First-principles data

Crystal & Space group & Case & Method & Remark & Minimum Cd–Si interatomic distance in charge state +2 [Å] & Cd off-site displacement, q = +2 [Å] & Minimum Cd–Si interatomic distance in charge state +1 [Å] & Cd off-site displacement, q = +1 [Å] & Minimum Cd–Si interatomic distance in charge state 0 [Å] & Cd off-site displacement, q = 0 [Å] \\
\hline
4H-SiC & P6_3mc, #186 & Cd substitutional on C, on the 2b site with 4 Si neighbours at a mean 1.88 Å & DFT-r2SCAN & this charge state isn't settled & 2.31 & 0.10 & 2.25 & 0.09 & 2.24 & 0.07 \\